Simulation summary

At the TASK level, an As dangling bond (backed by one As, one Ga and one In) with added F near the interface of Al2O3 on As-terminated In0.5Ga0.5As(001) (site in In<sub>0.5</sub>Ga<sub>0.5</sub>As, distance to interface 2 = 1.3 Å, lower (001) face with As termination, next to Al<sub>2</sub>O<sub>3</sub>) (remark: one site in one model; a lower structure may be missing; the passivant doesn't stay bonded at the defect; the defect moves or rebonds away from this site; the same calculation in HSE06 missed its lab check) shows a trap energy E<sub>T</sub> − E<sub>V</sub> for the -1/-2 transition, with respect to the In<sub>0.5</sub>Ga<sub>0.5</sub>As valence band of 0.07 eV.